At the an optimally tuned hybrid with spin-orbit coupling level, CsCu2VSe4 (space group Ama2) shows a calculated band gap of 2.2 eV.

According to r2SCAN+rVV10, Sb2O3 (space group P-3m1) has a theoretical density of 5.33 g/cm^3, an E_hull (compound itself excluded from the hull) of 41 meV atom⁻¹ and an E_coh of 4.20 eV atom⁻¹. In the lab, Sb2O3 (orthorhombic (valentinite), Pccn) shows a density of 5.67 g/cm³ (298 K). In the lab, Sb2O3 (phase not stated) shows a cohesive energy of 4.14 eV per atom (heats of formation).

According to r2SCAN, ZnSnP2 (space group C2) has a theoretical density of 4.51 g/cm^3, an E_hull (compound itself excluded from the hull) of 14 meV atom⁻¹ and an E_coh of 3.13 eV atom⁻¹. In experiments on ZnSnP2 (chalcopyrite, I-42d), the density is 4.52 g/cm³ (298 K, X-ray).

At the r2SCAN level, Y4Rh3Pt9 (space group I4/mmm) shows a magnetization M of 0.0 μ_B/atom.

According to r2SCAN, TiV2ZnC2 (space group P-6m2) has a heat of formation of -0.6 eV atom⁻¹.

At the r2SCAN level, Co4Mn3CrS8 (space group P-4) shows a magnetization M of 0.4 μ_B/atom.

At the r2SCAN level, MgIn4SnTe4I3Br (space group P3m1) shows a magnetization M of 0.0 μ_B/atom.

At the HSE06 level, Li3TaSe4 (space group C2/c) shows a calculated Eg^dir of 1.74 eV and a calculated band gap with SOC of 1.64 eV.

According to r2SCAN, the (100) CdIr2Se4 surface (space group Fd-3m) (remark: may be polar) has a surface energy of 0.9 J/m².

According to r2SCAN, LiCoP (space group P4/nmm) (remark: the magnetic order is undecided) has a magnetization M of 0.1 μ_B/atom.

According to r2SCAN, LaCo2Al2 (space group P4/nmm) has a theoretical density of 6.09 g/cm^3 and an E_coh of 4.47 eV atom⁻¹.

At the r2SCAN level, the (019) Ba3AgCdS3F3 surface (space group Pmm2) (remark: may be polar) shows a surface energy of 0.7 J/m².

According to r2SCAN, YCu2ScS4 (space group P2/m) has a modulus of rigidity of 39 GPa and a Young's modulus of 100 GPa.

According to r2SCAN, the (111) Lu4Cu3Ag surface (space group Im-3m) has a surface energy of 1.4 J/m².

According to r2SCAN, the (110) Nb6O surface (space group Pmma) has a surface energy of 2.4 J/m².

At the r2SCAN+rVV10 level, Mo2SiS6 (space group Aem2) shows a magnetization M of 0.0 μ_B/atom.

At the r2SCAN+U+rVV10 level, CuGeO3 (space group Pmmn) shows a maximum local magnetic moment of 0.73 Bohr magnetons, a magnetisation μ0M of 0.00 T and an energy of the lowest non-ferromagnetic order relative to the ferromagnetic state of -14 meV per magnetic atom.

According to HSE06, LiB20N20 (space group P-1) has a calculated band gap of 0.0 eV.

At the LDA level, KAg2Au3 (space group Cmmm) shows a theoretical density of 11.67 g/cm^3 and a D(EF) of 0.22 per eV per atom.

According to r2SCAN, the (31-1) Hf2TiO6 surface (space group P21/c) has a r2SCAN energy change on adsorption of H2 without dissociation of -0.16 eV.

According to r2SCAN, CsHf4O7N (space group C2/c) has a surface energy weighted by Wulff facet area fractions of 0.49 J/m², a percentage of total facet area from the dominant form in the equilibrium morphology of 64 %, a degree of flatness of the equilibrium particle shape of 3.55, an elongation of the crystal's equilibrium form of 1.79, an equilibrium morphology sphericity of 0.63 and an E_form (5 nm NP) of -3.153 eV atom⁻¹.

According to r2SCAN, Sr2Ru2O7 (space group Fd-3m) has a maximum local magnetic moment of 1.43 Bohr magnetons, a magnetisation μ0M of 0.01 T, a Fermi-level spin polarization magnitude of 61 % and an energy of the lowest non-ferromagnetic order relative to the ferromagnetic state of -93 meV per magnetic atom.

According to r2SCAN+rVV10, RaBaPt (space group R3m) has an exfoliation energy (E_exf) of 30.5 meV/Å² and an exfoliation energy without dispersion correction of 22.8 meV/Å².

According to HSE06, Ag4CuAl2F12 (space group P-1) has a calculated Eg^dir of 3.49 eV and a calculated band gap with SOC of 3.40 eV.

At the r2SCAN level, K12Pd3Pt(HSO3)4(SO3)4Cl8 (space group P1) shows a V/N of 18 Å^3/atom.

According to r2SCAN, Hf5N2 (space group C2/c) has a bulk modulus B0 of 174 GPa.

According to r2SCAN+rVV10, Sn4Sb3 (space group R-3m) has a V/N of 29 Å^3/atom.

According to r2SCAN, Nb12N13 (space group I-4m2) has a heat of formation of -1.3 eV atom⁻¹.

At the HSE06 level, PbZr23Sn8O64 (space group P-42m) shows a calculated band gap of 3.9 eV.

According to r2SCAN, Li2InTe2 (space group P-3m1) has a V/N of 26 Å^3/atom.

At the r2SCAN level, Sr4W3S7 (space group Fm-3m) shows a calculated band gap of 1.3 eV.

According to PBEsol, the (100) surface of rock-salt HfN (space group Fm-3m) has a surface energy of 1.7 J/m².